As measured, FeTe2 (Pnnm) has a density of 8.094 g/cm³ (frohbergite, X-ray) and a = 5.26 Å (ε, oP6, on the paper's own axes). marcasite FeTe2 was studied in DFT-PBEsol, where its crystal density equals 8.453 g/cm3, its mean NN distance equals 2.515 Å, its lattice parameter a equals 5.173 Å, its lattice parameter b equals 6.161 Å, its cell parameter along the c axis equals 3.835 Å and its average distance from the Te site to its 4 nearest neighbors equals 2.623 Å.